{"compound": "Pt₂Se₄Te", "space_group": "P31m, trigonal", "method": "r2SCAN+rVV10", "calculated density [g/cm³]": 8.81, "energy relative to competing phases [meV per atom]": 20, "cohesive energy (E_coh) [eV/atom]": 4.01, "Fermi-level density of states [per eV per atom]": 0.17}
{"compound": "IrV2O5", "space_group": "Cc", "method": "r2SCAN+U", "calculated density [g/cm³]": 7.39, "energy relative to competing phases [meV per atom]": 96}